{"formula": "CsCl-type rubidium iodide", "sg": "Pm3̄m", "case": "under biaxial strain of -1% in the (001) plane", "xc": "HSE06@PBE", "calculated energy gap [eV]": 4.5, "experiment": "unstrained RbI (Fm-3m): band gap 6.24 eV (from Wannier series limit, n=1 and 2 lines, optical exciton series)"}